Calculated properties

| crystal | system | functional | remark | ⁶⁷Zn quadrupole coupling constant (C_Q) [MHz] |
|---|---|---|---|---|
| amorphous In-Zn oxide (In:Zn = 1:3) | Zn atom (bonded to 4 O; 2.48 Å from the defect) at interstitial H (charge -1; as a hydroxyl; nearest metals Zn at 2.3 Å, Zn at 2.4 Å, Zn at 2.5 Å, Zn at 2.5 Å and Zn at 2.5 Å) | HSE06 on r²SCAN geometries | such values missed their lab check; a learned potential made the glass; it may ionize in a larger cell; metals trap two of the electrons, and in HSE06 such forms are almost never as stable as charge +1 | 18.5 |
| amorphous gallium-zinc oxide (1:5 Ga:Zn) | Zn atom (bonded to 4 O; 3.91 Å from the defect) at an O vacancy with one H 2.6 Å away (charge -1; as H on metal; the missing O was bonded to 1 Ga and 2 Zn; the metals nearest to the vacant site are Zn at 1.4 Å, Zn at 1.5 Å, Zn at 1.8 Å, Ga at 2.5 Å and Zn at 2.9 Å) | HSE06 on r²SCAN geometries | such values missed their lab check; a learned potential made the glass; it may ionize in a larger cell; metals trap two of the electrons, and in HSE06 such forms are almost never as stable as charge +1 | -15.2 |